Compound; Symmetry; System; Theory; Theoretical direct band gap [eV]; measured
Bi₃SbSe₆; -; 2D form; rSCAN; 1.328; -
tetragonal NaLiCu₂Se₂; P4mm; -; HSE06; 1.534; -
WSeTe; P-6m2; -; r²SCAN+D3(BJ); 0.617; -
chalcopyrite CuAlSe₂; -; (001) biaxial strain, ε = -1.5%; HSE06; 2.353; unstrained CuAlSe2 (I-42d): band gap 2.6 eV